r2SCAN meta-GGA gives Co8Cu intermetallic [I4/mmm] an unscreened Drude plasma energy of 6.99 eV, a minimum unscreened ħω_p over polarizations of 6.89 eV, a lowest plasmon frequency of 12.04 eV, a −ε′/ε″ (633 nm) of 0.52, a percentage of solar radiation absorbed by an opaque slab of 29 % and a visible light transmittance of a 10 nm film of 23 %.

r2SCAN meta-GGA gives LaBe13 intermetallic [Fm-3c] a Drude plasma frequency of 3.94 eV, a square root of the mean-square Fermi velocity of 5.51 ×10⁵ m/s and a bulk resistivity × electron mean free path of 18.9 ×10⁻¹⁶ Ω m².

r2SCAN+rVV10 predicts that Na3Ca2NbSe6 (sodium calcium niobium selenide) [C2/m] has a 4d orbital population per Nb atom (occupied states) of 3.7, a 4p orbital population per Se atom (occupied states) of 5.0 and an occupied Se 4p band centre relative to the VBM of -1.82 eV.

r2SCAN meta-GGA gives LiYbNb2O6F [I-4m2] an on-site magnetic moment m_Yb of 0.31 μB.

r2SCAN meta-GGA predicts that BaGeOF4 [Pbcm] has a cell volume per atom of 13.5 A^3/atom.

r2SCAN meta-GGA predicts that BaIr2Cu intermetallic [R3m] has a DOS(EF) of 0.49 per eV per atom.

r2SCAN meta-GGA predicts that YCo2SiB [I4mm] has a volume-normalized absorption cross section of a small nanosphere in water (400–700 nm) of 19 μm²/μm³ and a volume-normalized absorption cross section of a small nanosphere in water (700–1350 nm) of 6.7 μm²/μm³.

r2SCAN shifted to the HSE06 gap predicts that ordered LiZr0.5Ti0.5RhSn [P-4m2] has a refractive index at 589 nm (E ⊥ c) of 6.76 and a refractive index along the c axis at 589 nm of 6.58.

r2SCAN meta-GGA predicts that MgCo4Zn8 intermetallic [I4/mmm] has a magnesium electric field gradient (Vzz) of 0.99 ×10²¹ V/m², an electric field gradient asymmetry η at the magnesium nucleus of 0.00, a magnitude of the Mg quadrupole coupling constant of 4.75 MHz, a position of the highest-frequency peak in the magnesium NQR spectrum of 1.43 MHz, a cobalt electric field gradient (Vzz) of 2.68 ×10²¹ V/m² and an electric field gradient asymmetry η at the cobalt nucleus of 0.01.

r2SCAN+U predicts that Fe(SeO4)F [P-1] has a linear pressure coefficient of Eg of 5.8 meV/GPa, a calculated band-gap deformation potential dE_g/d ln V of -0.28 eV, a calculated derivative of the smallest direct gap with respect to ln V of -0.28 eV, a d ln μ/d ln V of the magnetic moment μ of 0.00 and a bulk modulus of 48.0 GPa.

r2SCAN meta-GGA gives BiCu3S3 (bismuth copper sulfide) [P212121] a 11 component of the elastic stiffness tensor in Voigt notation of 58.1 GPa, a 12 component of the elastic stiffness tensor in Voigt notation of 34.7 GPa, a 13 component of the elastic stiffness tensor in Voigt notation of 39.5 GPa, a 22 component of the elastic stiffness tensor in Voigt notation of 38.7 GPa, a 23 component of the elastic stiffness tensor in Voigt notation of 43.5 GPa and a 33 component of the elastic stiffness tensor in Voigt notation of 96.0 GPa.

r2SCAN+rVV10 predicts that Cs3Lu2Cl9 (cesium lutetium chloride) [R-3c] has an avg. Bader vol. (Cs) of 37.0 Å³, an avg. Bader vol. (Lu) of 13.3 Å³ and an avg. Bader vol. (Cl) of 32.0 Å³.